1. a free-standing (-111) film of 6 cation layers cut from monoclinic (P21/c) ZrO2, with 2 H2O taken up on each face, doped with 1 La for Zr and 1 interstitial H per 44 Å² cell, dopants in the second cation layer: r2SCAN+rVV10 (remark: this method missed its lab check) E_seg(La) relative to mid-slab sites (negative if the segregated site is preferred) -0.055 eV per La
2. slab model of the monoclinic Hf0.5Zr0.5O2 (001) surface (P21/c, free-standing, 6 cation layers), Hf and Zr in alternate planes, 2×1 cell, bare, doped with 1 La for Hf and 1 interstitial H per 53 Å² cell, dopants in the outermost cation layer at the face with the lower vacuum level before doping: LDA on r2SCAN+rVV10 geometries (remark: the same calculation in r2SCAN+rVV10 missed its lab check) E_seg(La) relative to mid-slab sites (negative if the segregated site is preferred) -2.639 eV per La